Calculated properties

MACE-MPA-0 (machine-learned potential) predicts that GeSi2N4 (space group Imma) (-0.8% biaxial strain in the (001) plane) has an atomic volume of 9 A^3/atom.
HSE06@PBE gives InGa5P3As3 (space group P3m1) (at 3 GPa) a calculated minimum direct energy gap of 1.514 eV.
HSE06@PBE predicts that Li$_4$SrS$_2$Br$_2$ (space group P4/mmm, No. 123) has a calculated E$_{gap}$ of 3.8 eV.
DFT-PBE gives MgZnO2 (space group P3m1) (-1% biaxial strain in the (0001) plane) an a of 3.265 Å, a length of lattice vector c of 10.54 Å, a D$_{calc}$ of 4.155 g/cm³, a mean NN distance of 1.988 Å, a shortest Zn–neighbor distance in the first coordination shell of 1.995 Å and a distance from zinc to the furthest atom in its first coordination sphere of 2.013 Å.